Relaxed structures from a DFT study of a Si vacancy near the interface of HfO2/SiO2 on Si(110)

They can include metastable forms and reference structures, such as a clean host or a free molecule. Learned potentials proposed many of the starting structures, and made any amorphous part.

A periodic cell (H8Hf68O260Si243, charge +1, net moment 1 μB), relaxed in HSE06:
579
Lattice="10.8885 11.549 0 -10.8885 11.549 0 -0.6497 0.8591 35.8661" pbc="T T T"
Si 2.369 5.883 0.202
Si -2.906 6.047 0.237
Si 2.534 9.891 0.243
Si 2.394 17.419 0.182
Si 1.16 7.944 0.321
Si -4.215 8.019 0.267
Si 6.695 7.994 0.287
Si -8.342 9.877 0.262
Si 6.76 15.539 0.343
Si -2.88 17.574 0.316
Si 1.17 19.474 0.328
Si -3.042 10.088 0.376
Si 7.892 10.06 0.354
Si -4.155 15.548 0.394
Si 6.505 11.961 0.533
Si 8.112 13.63 0.52
Si -8.343 13.729 0.519
Si 2.58 13.702 0.471
Si 1.079 3.989 0.634
Si -9.656 11.79 0.581
Si 1.216 11.797 0.564
Si -4.449 11.996 0.579
Si -2.808 13.636 0.55
Si 1.105 15.509 0.555
Si 3.884 5.981 2.115
Si 3.925 17.532 2.089
Si -1.581 6.025 2.213
Si -5.579 7.923 2.207
Si 5.28 7.924 2.204
Si -7.004 9.823 2.247
Si 3.891 9.833 2.21
Si -0.181 7.955 2.278
Si -1.573 9.888 2.27
Si -5.584 15.64 2.31
Si 5.357 15.639 2.271
Si -1.552 17.551 2.294
Si -0.166 19.487 2.295
Si -1.558 21.424 2.276
Si -1.454 2.125 2.432
Si 5.184 11.783 2.403
Si -1.458 13.673 2.436
Si 3.931 13.751 2.377
Si -0.125 0.197 2.47
Si -0.25 4.115 2.524
Si -0.129 11.748 2.459
Si -5.792 11.831 2.46
Si -7.086 13.815 2.491
Si -0.197 15.627 2.46
Si 2.517 6.029 4.14
Si 2.595 17.561 4.118
Si -2.827 5.981 4.181
Si -4.239 7.889 4.172
Si 6.613 7.904 4.163
Si 1.207 7.978 4.184
Si -8.324 9.828 4.214
Si -2.902 9.825 4.207
Si 7.994 9.816 4.212
Si 2.587 9.857 4.182
Si 6.639 11.738 4.247
Si -4.264 11.753 4.243
Si -4.239 15.633 4.234
Si 6.674 15.632 4.217
Si -2.888 17.555 4.219
Si 1.189 19.467 4.218
Si -9.657 11.778 4.334
Si 1.25 11.774 4.303
Si -2.913 13.681 4.268
Si 2.547 13.741 4.267
Si 7.984 13.676 4.261
Si 1.208 15.666 4.314
Si -8.546 13.869 4.407
Si 0.888 4.338 4.558
Si -1.207 5.796 5.913
Si 3.917 5.991 6.064
Si -5.58 7.88 6.092
Si -0.119 7.883 6.104
Si 5.279 7.906 6.093
Si -6.938 9.807 6.127
Si -1.527 9.799 6.128
Si 3.939 9.829 6.118
Si -5.625 11.758 6.14
Si 5.286 11.759 6.149
Si -6.971 13.71 6.147
Si 3.943 13.697 6.149
Si -5.607 15.623 6.141
Si 5.304 15.616 6.123
Si -1.533 17.526 6.142
Si 3.927 17.529 6.089
Si -1.564 2.046 6.194
Si -0.162 11.735 6.154
Si 10.71 11.712 6.173
Si -1.521 13.671 6.178
Si -0.165 15.611 6.222
Si -0.149 19.427 6.154
Si -1.542 21.331 6.151
Si -2.694 5.856 7.875
Si 2.591 6.017 8.023
Si -4.155 7.798 7.95
Si 1.218 7.933 8.044
Si 6.603 7.874 8.027
Si -2.901 9.789 8.041
Si -9.672 11.697 8.039
Si -4.257 11.742 8.048
Si 1.23 11.75 8.021
Si 6.683 15.593 8.03
Si -2.9 17.523 8.045
Si -8.287 9.795 8.059
Si 2.592 9.836 8.055
Si 7.971 9.791 8.068
Si 6.632 11.73 8.067
Si -8.291 13.609 8.067
Si -2.884 13.667 8.103
Si 2.583 13.683 8.064
Si 8.002 13.657 8.118
Si -4.249 15.59 8.059
Si 1.215 15.597 8.137
Si 2.592 17.505 8.057
Si 1.234 19.436 8.058
Si 1.446 4.036 8.418
Si -1.439 5.986 9.851
Si -5.56 7.829 9.888
Si 5.236 7.881 9.941
Si -0.183 11.725 9.859
Si -1.469 17.534 9.901
Si -0.183 23.246 9.88
Si -1.475 2.087 10.015
Si 3.908 5.905 10.048
Si -0.127 7.917 9.957
Si -6.932 9.774 9.998
Si -1.531 9.815 9.957
Si 3.904 9.821 10.027
Si -5.613 11.723 9.96
Si 5.269 11.743 9.977
Si -1.479 13.665 10.01
Si 3.912 13.685 10.004
Si -5.578 15.562 9.999
Si 5.339 15.575 9.975
Si 3.939 17.468 10.013
Si -0.128 19.45 9.966
Si -1.537 21.34 9.974
Si -0.169 4.049 10.11
Si -6.988 13.672 10.058
Si -0.153 15.612 10.067
Si -2.779 5.979 11.742
Si 1.131 11.73 11.742
Si -4.161 7.86 11.752
Si 6.694 7.858 11.769
Si -9.744 11.688 11.75
Si -4.217 11.759 11.839
Si 6.672 11.754 11.847
Si 2.385 13.715 11.834
Si -4.03 15.561 11.799
Si 6.869 15.56 11.781
Si -2.8 17.537 11.786
Si 1.244 7.861 11.87
Si -8.331 9.802 11.945
Si -2.846 9.813 11.919
Si 8.029 9.806 11.93
Si -8.518 13.683 11.869
Si 1.255 19.393 11.871
Si 2.538 5.929 11.994
Si 2.519 9.837 11.963
Si -2.78 13.595 11.97
Si 8.112 13.592 11.975
Si 2.567 17.474 11.972
Si 1.041 15.609 12.119
Si 1.053 4.042 12.159
Si -5.514 15.639 13.52
Si 5.391 15.642 13.511
Si -5.726 11.964 13.596
Si 5.157 11.974 13.597
Si -7.039 13.873 13.604
Si 3.852 13.888 13.581
Si -5.479 7.989 13.656
Si 5.382 7.999 13.672
Si -6.77 9.898 13.733
Si 4.098 9.914 13.735
Si -0.128 11.71 13.687
Si -0.127 23.236 13.691
Si -1.602 5.977 13.758
Si 4.077 5.995 13.798
Si -0.082 7.771 13.774
Si -1.393 9.684 13.826
Si -1.608 17.529 13.788
Si 4.093 17.545 13.783
Si -0.073 19.313 13.775
Si -1.401 21.214 13.83
Si -1.664 1.875 14.102
Si -1.67 13.437 14.103
Si -0.445 15.528 14.137
Si -0.458 3.973 14.151
O -9.657 11.851 14.657
O 1.232 11.868 14.655
H -2.625 6.185 14.821
H -4.985 12.222 14.831
H 5.875 12.22 14.848
O -4.504 8.326 14.93
O 6.359 8.329 14.944
H -2.597 17.741 14.881
O -7.584 14.319 15.123
O 3.309 14.333 15.103
O 0.821 7.777 15.175
O -5.25 15.5 15.184
O 5.65 15.497 15.176
O 0.825 19.328 15.18
O 3.513 5.461 15.279
O -2.13 9.334 15.261
O 3.533 17.02 15.27
O -2.138 20.862 15.264
O -7.018 9.668 15.353
O 3.86 9.69 15.357
O -2.641 13.015 15.389
O 8.253 13.005 15.386
O 0.23 4.221 15.648
O 0.234 15.771 15.643
Si -6.77 15.572 15.842
Si 4.128 15.576 15.83
Si -3.605 9.223 15.923
Si 7.274 9.219 15.929
O -4.032 10.784 16.098
O 6.859 10.782 16.098
Si -9.63 11.517 16.228
Si 1.254 11.524 16.223
O 0.435 10.136 16.335
O 0.434 21.683 16.352
Si 0.916 8.608 16.551
Si -3.263 12.125 16.624
Si 7.629 12.121 16.625
Si 0.918 20.154 16.557
Si -7.441 9.882 16.878
Si 3.439 9.892 16.883
O -8.18 11.325 16.894
O 2.697 11.333 16.905
O -10.366 12.677 17.008
O 0.508 12.675 17.008
Si -0.147 4.486 17.189
O 2.411 8.662 17.163
Si -0.146 16.036 17.183
O 2.415 20.207 17.166
O -1.504 5.363 17.344
O -3.7 8.484 17.336
O 7.183 8.483 17.342
O -1.504 16.913 17.342
O -6.83 15.462 17.426
O 4.063 15.461 17.414
O -4.343 12.96 17.519
O 6.552 12.96 17.518
O -2.09 11.642 17.627
O 8.803 11.638 17.628
O -0.059 8.031 17.67
O -0.054 19.572 17.676
O -0.471 3.143 18.015
O 1.038 5.247 17.982
O -0.473 14.695 18.012
O 1.038 16.795 17.981
O -6.369 9.899 18.085
O 4.515 9.905 18.087
Si 0.486 1.916 18.393
Si 0.483 13.467 18.39
O -3.841 5.888 18.634
O -3.84 17.435 18.636
Si -2.254 5.75 18.701
Si -2.253 17.297 18.7
O -8.95 13.858 19.001
O 1.937 13.859 18.993
O -1.906 7.325 19.146
Si -4.367 13.352 19.102
Si 6.526 13.352 19.102
O -1.905 18.872 19.148
Hf -4.034 7.937 19.174
Si -0.41 8 19.226
Hf -4.033 19.484 19.181
Si -0.407 19.544 19.23
O -3.583 14.72 19.333
O 7.309 14.72 19.334
Hf -7.231 15.262 19.346
Hf 3.66 15.261 19.335
Hf -1.762 11.132 19.488
Hf 9.129 11.127 19.49
O -0.098 1.004 19.631
Si 1.24 5.535 19.587
Si -6.66 9.482 19.648
Si 4.23 9.485 19.65
O -0.101 12.558 19.631
Si 1.24 17.078 19.586
O -6.111 7.908 19.665
O 4.778 7.911 19.666
O -5.872 13.603 19.744
O 5.019 13.604 19.74
O 2.825 5.56 19.811
O 2.825 17.105 19.806
O -3.165 9.624 19.867
O 7.725 9.623 19.872
O 0.586 6.979 19.971
O -0.509 9.437 19.958
O -3.615 12.165 19.959
O 7.277 12.164 19.96
O 0.585 18.522 19.976
O -0.507 20.983 19.962
O -1.897 4.986 20.082
O -8.147 9.805 20.128
O 2.742 9.806 20.129
O -1.897 16.533 20.081
O 0.566 4.366 20.466
O 0.566 15.91 20.466
O -5.872 16.337 20.502
O 5.017 16.335 20.498
Hf -3.896 4.553 20.721
O -5.643 10.132 20.715
O 5.248 10.135 20.716
Hf -3.896 16.102 20.72
O -4.186 6.725 21.006
O -4.185 18.274 21.007
Hf -9.273 13.006 21.069
Hf 1.614 13.011 21.064
O -7.883 14.493 21.124
O 3.005 14.495 21.116
Hf 4.493 6.649 21.423
Hf 4.495 18.196 21.422
O -1.851 11.29 21.523
O 9.041 11.288 21.525
Hf -3.97 10.766 21.593
Hf 6.92 10.768 21.596
O -7.711 12.029 21.796
O 3.175 12.033 21.794
Hf -0.794 4.659 21.922
Hf -0.794 16.21 21.92
O 3.093 7.971 22.022
O -10.163 11.199 21.985
O 0.723 11.201 21.982
Hf -6.295 13.65 21.982
Hf 4.592 13.654 21.976
O 3.095 19.518 22.021
O -1.341 7.456 22.097
Hf -8.397 9.996 22.142
Hf 2.487 9.999 22.141
O -4.497 14.611 22.058
O 6.392 14.613 22.059
O -1.342 19.003 22.099
Hf -0.893 9.438 22.229
Hf -0.892 20.985 22.233
O -2.812 5.033 22.514
O -2.813 16.581 22.514
O -3.098 9.214 22.584
O -5.228 12.003 22.625
O 5.659 12.008 22.623
O -3.097 20.763 22.589
O -1.442 2.882 22.702
O -1.442 14.434 22.699
O 1.015 2.157 22.817
O 3.397 5.582 22.789
Hf -3.151 7.127 22.806
O 1.014 13.709 22.813
O 3.4 17.13 22.789
Hf -3.151 18.676 22.809
O 0.95 8.786 22.939
O 0.953 20.333 22.941
O 0.518 5.553 22.979
O 0.52 17.101 22.98
O -5.28 7.397 23.101
O 5.608 7.398 23.099
Hf -0.75 12.432 23.235
Hf 10.14 12.429 23.239
Hf 1.78 6.98 23.448
Hf 1.782 18.527 23.448
O -7.134 14.445 23.716
O 3.755 14.445 23.712
O -7.101 10.016 23.762
O 3.783 10.02 23.758
Hf -3.313 14.454 23.75
Hf 7.575 14.45 23.752
O -1.097 10.496 23.888
O -2.656 12.529 23.88
O 8.232 12.525 23.879
O -1.095 22.043 23.892
O -4.916 16.236 24.45
O 5.975 16.232 24.453
Hf -6.88 16.392 24.53
Hf 4.011 16.393 24.53
Hf -6.006 8.487 24.625
Hf 4.878 8.49 24.62
O -4.604 10.119 24.633
O 6.278 10.124 24.63
Hf -5.917 11.672 24.578
Hf 4.962 11.675 24.573
O -2.56 6.722 24.75
Hf -8.976 13.846 24.735
Hf 1.907 13.852 24.73
O 3.331 7.11 24.829
O -4.84 13.419 24.798
O 6.052 13.415 24.804
O -2.557 18.268 24.75
O 3.334 18.658 24.829
O -10.688 12.701 25.007
O 0.194 12.708 25.004
O 2.087 4.278 25.267
O -7.754 12.326 25.257
O 3.124 12.332 25.251
O 2.09 15.831 25.267
O 0.687 6.801 25.357
Hf -2.611 10.534 25.411
Hf 8.273 10.534 25.412
O 0.69 18.353 25.359
O -2.943 3.516 25.649
O -2.947 15.069 25.648
Hf -3.743 5.442 26.013
O -5.029 7.083 26.003
O -1.194 9.201 25.993
Hf -3.747 16.997 26.011
O -5.03 18.636 25.998
O -1.211 20.742 25.993
Hf -1.092 7.326 26.113
Hf -1.091 18.87 26.117
O -1.994 12.02 26.472
O 8.903 12.018 26.468
O -6.38 9.229 26.599
O 4.498 9.228 26.589
O -5.632 11.809 26.64
O 5.235 11.806 26.632
O 3.888 5.416 26.655
Hf -4.456 13.902 26.742
Hf 6.436 13.893 26.747
O 3.892 16.966 26.657
Hf 1.752 5.679 26.803
Hf 1.753 17.232 26.805
O -9.287 13.601 26.884
O 1.595 13.607 26.88
Hf -0.1 12.079 27.048
O -3.526 9.85 27.079
O 7.353 9.87 27.085
Hf -10.983 12.075 27.051
O -6.488 14.117 27.207
O 4.404 14.115 27.208
O -2.304 6.132 27.323
O -2.309 17.683 27.327
O -9.154 10.836 27.377
O 1.728 10.84 27.373
Hf -7.638 12.351 27.41
Hf 3.241 12.355 27.406
O -4.668 15.832 27.404
O 6.229 15.822 27.411
Hf -6.43 7.339 27.468
Hf 4.45 7.339 27.459
O 0.145 4.678 27.575
O 2.438 7.548 27.607
O 0.141 16.234 27.575
O 2.445 19.096 27.611
Hf -5.171 10.206 27.919
Hf 5.699 10.213 27.911
O -0.13 7.42 27.978
O -0.128 18.97 27.983
Hf 1.109 9.044 28.271
Hf 1.117 20.592 28.277
Hf -6.491 15.74 28.432
Hf 4.394 15.741 28.424
O -0.423 1.765 28.481
O 2.458 4.559 28.474
O -0.495 10.473 28.491
O -4.073 13.22 28.523
O 6.83 13.157 28.508
O -0.426 13.315 28.482
O 2.455 16.113 28.476
O -0.493 22.011 28.493
Hf 1.037 3.053 28.699
Hf 1.031 14.608 28.695
O -5.543 8.506 28.946
O 5.323 8.512 28.936
Hf -1.12 5.68 28.977
O -6.602 11.437 29.013
O 4.273 11.44 29.01
Hf -1.13 17.229 28.984
O -5.992 17.62 29.034
O 4.903 17.615 29.037
O -8.261 13.382 29.263
O 2.624 13.391 29.261
O -2.858 11.319 29.649
O -2.635 4.632 29.731
O 8.059 11.297 29.698
O -2.648 16.184 29.74
Si -1.4 10.655 29.832
Si -1.359 22.208 29.858
Si -3.587 12.727 29.968
Si 7.309 12.704 29.97
O 0.192 4.345 30.141
O 1.721 8.955 30.082
O 0.178 15.888 30.139
O 1.742 20.517 30.084
O -1.725 9.18 30.296
O 4.673 14.846 30.323
O -6.233 14.852 30.343
O -1.627 20.746 30.391
O -1.16 6.76 30.636
Hf -5.534 7.226 30.645
Hf 5.349 7.242 30.634
Hf -6.793 12.689 30.585
Hf 4.092 12.694 30.581
O -2.562 13.755 30.645
O 8.32 13.752 30.637
O -1.174 18.302 30.647
O -0.515 11.478 30.9
O -4.869 12.47 30.908
O 6.017 12.457 30.899
O -0.447 23.06 30.878
O -3.677 19.149 31.024
Si -2.726 3.753 31.072
O -3.675 7.549 31.078
Si -2.735 15.305 31.082
Si -2.113 7.918 31.195
Si -2.112 19.468 31.218
O -6.906 8.391 31.394
O 3.971 8.4 31.385
Si 2.38 8.496 31.503
Si 2.391 20.044 31.504
O 0.429 2.332 31.667
Si 0.042 3.911 31.711
O 0.392 13.866 31.661
Si 0.031 15.452 31.71
Si -5.715 15.614 31.732
Si 5.183 15.603 31.716
O 4.817 17.146 31.709
O -6.055 17.164 31.71
O 1.775 7.06 31.944
O -4.119 15.454 31.891
O 6.78 15.465 31.88
O 1.773 18.607 31.925
O -1.509 4.092 32.111
O -7.595 11.792 32.136
O 3.262 11.805 32.121
Si -11.102 12.461 32.143
Si -0.26 12.452 32.145
O -1.517 15.65 32.119
O 1.08 4.676 32.683
O -1.849 8.38 32.725
O 1.982 9.533 32.663
O 1.083 16.218 32.667
O 1.999 21.075 32.673
O 4.424 14.668 32.827
O -1.923 19.863 32.777
O 9.289 12.665 32.947
O -6.49 14.711 32.86
O -1.638 12.677 32.959
Si -8.605 11.039 33.146
Si 2.256 11.049 33.132
O -10.023 11.8 33.129
O 0.828 11.793 33.124
Si 1.265 6.208 33.203
Si 1.273 17.752 33.186
O -0.199 6.631 33.711
O -0.189 18.174 33.7
Si -1.319 7.716 34.071
Si -1.322 19.227 34.106
O 2.243 6.412 34.506
Si -1.967 12.736 34.528
Si 8.962 12.707 34.517
Si 4.352 14.628 34.451
Si -6.555 14.674 34.484
O 2.262 17.966 34.478
O -8.142 10.95 34.713
O 2.731 10.964 34.694
O -2.525 6.954 34.83
O 8.161 11.348 34.911
O -2.787 11.392 34.931
O 8.16 14.057 34.938
O 2.811 14.635 34.938
O -2.479 18.444 34.921
H 5.152 8.822 34.957
H -5.787 8.871 34.959
O -0.65 8.857 35.006
O -5.884 13.304 35.046
O 5.038 13.268 35.017
O -2.77 14.084 34.957
O -8.085 14.699 35.007
O -5.78 16.016 34.981
O 5.109 15.978 34.958
O -0.643 20.385 35.015
O -0.518 1.239 35.262
O -0.551 12.813 35.262
H -0.496 16.191 35.291
H -0.582 4.685 35.417
